DFT results

crystal; space group; functional; atomic volume [Å3/atom]
LiY6Al5; Cmmm; r2SCAN; 23.7